DFT results

Ba6Mg11F34 (P-1) by DFT-r2SCAN -> electrons per atom (filled shells, Ba 5p) 5.9, band centre from the valence band top (filled shells, Ba 5p) -8.80 eV, electrons per atom (filled shells, F 2p) 5.8, band centre from the valence band top (filled shells, F 2p) -1.74 eV
CoMnCaGe2 (I-4m2, no. 119) by DFT-r2SCAN -> electrons per atom (filled shells, Mn 3d) 5.7, band centre from the Fermi level (filled shells, Mn 3d) -2.98 eV, electrons per atom (filled shells, Co 3d) 7.9, band centre from the Fermi level (filled shells, Co 3d) -1.88 eV, electrons per atom (filled shells, Ge 4s) 1.5, band centre from the Fermi level (filled shells, Ge 4s) -9.08 eV
Al3CuNb3Si2 (P-62m, no. 189) by DFT-r2SCAN -> electrons per atom (filled shells, Nb 4d) 4.6, band centre from the Fermi level (filled shells, Nb 4d) -2.66 eV, electrons per atom (filled shells, Cu 3d) 9.7, band centre from the Fermi level (filled shells, Cu 3d) -4.69 eV, electrons per atom (filled shells, Al 3p) 2.2, band centre from the Fermi level (filled shells, Al 3p) -4.49 eV
Ag3GeF8 (C222, no. 21) by DFT-r2SCAN -> electrons per atom (filled shells, Ag 4d) 9.7, band centre from the Fermi level (filled shells, Ag 4d) -1.85 eV, electrons per atom (filled shells, Ge 4s) 0.5, band centre from the Fermi level (filled shells, Ge 4s) -9.19 eV, electrons per atom (filled shells, Ge 4p) 0.7, band centre from the Fermi level (filled shells, Ge 4p) -6.54 eV
CaTl2NaBr5 (Cmc2_1, no. 36) by r2SCAN+rVV10 -> electrons per atom (filled shells, Tl 6s) 2.0, band centre from the valence band top (filled shells, Tl 6s) -3.52 eV, electrons per atom (filled shells, Tl 6p) 0.8, electrons per atom (filled shells, Br 4p) 5.6, band centre from the valence band top (filled shells, Br 4p) -1.76 eV
NiIrGe (Pnma) by DFT-r2SCAN -> electrons per atom (filled shells, Ge 4p) 2.9, band centre from the Fermi level (filled shells, Ge 4p) -5.19 eV
C12H10N2S2Sn (P-1) by r2SCAN+rVV10 -> electrons per atom (filled shells, N 2p) 3.7, band centre from the valence band top (filled shells, N 2p) -3.76 eV, electrons per atom (filled shells, H 1s) 0.7, band centre from the valence band top (filled shells, H 1s) -5.67 eV, electrons per atom (filled shells, Sn 5s) 1.1, band centre from the valence band top (filled shells, Sn 5s) -7.08 eV
GaAg2SrGe (I4mm, no. 107) by DFT-r2SCAN -> electrons per atom (filled shells, Ag 4d) 9.8, band centre from the Fermi level (filled shells, Ag 4d) -5.03 eV, electrons per atom (filled shells, Ga 4s) 1.4, band centre from the Fermi level (filled shells, Ga 4s) -6.34 eV, electrons per atom (filled shells, Ga 4p) 2.6, band centre from the Fermi level (filled shells, Ga 4p) -2.47 eV